Calculated properties

monoclinic MnCoPtAu6 in Cm, #8 was studied in r2SCAN meta-GGA, where its mean density of states in a window of roughly ±0.2 eV centred on EF equals 0.368 states/eV per atom, its spin polarization near the Fermi level equals -25.39 % and its largest atomic spin magnetic moment equals 4.338 μB.
Within r2SCAN meta-GGA, VPdAu in Pmmm (-1% uniaxial strain along [001]) is found to have a mean density of states in a window of roughly ±0.2 eV centred on EF of 0.695 states/eV per atom, an E_strained − E_unstrained of 1.025 meV atom⁻¹ and a uniaxial stress (tension positive) of -2.122 GPa.
Within HSE06 hybrid DFT, tetragonal ErPdAs2 in P4/nmm, #129 (remark: not the ground state) is found to have a mean density of states in a window of roughly ±0.2 eV centred on EF of 1.125 states/eV per atom, a spin polarization near the Fermi level of -63.11 % and a largest atomic spin magnetic moment of 2.508 μB.
TiCr5Ga2 in P-4m2 was studied in LAK, where its mean density of states in a window of roughly ±0.2 eV centred on EF equals 0.599 states/eV per atom.
tetragonal CeCu2Pb2 in I4/mmm, #139 was studied in HSE06 hybrid DFT, where its mean density of states in a window of roughly ±0.2 eV centred on EF equals 0.258 states/eV per atom, its spin polarization near the Fermi level equals -1.27 % and its largest atomic spin magnetic moment equals 1.016 μB.
Within WC, cubic Pt7Al in Fm-3m, #225 (in the Hg7Al lattice) is found to have a mean density of states in a window of roughly ±0.2 eV centred on EF of 2.222 states/eV per atom.
Within r2SCAN meta-GGA, tetragonal TaCoAg2Al4 in P4/mmm, #123 is found to have a mean density of states in a window of roughly ±0.2 eV centred on EF of 0.331 states/eV per atom, a spin polarization near the Fermi level of -39.74 % and a largest atomic spin magnetic moment of 1.673 μB.
Within DFT-LDA, tetragonal Hf5Bi4 in I4/m, #87 (+0.8% (001) biaxial strain) is found to have a mean density of states in a window of roughly ±0.2 eV centred on EF of 0.984 states/eV per atom.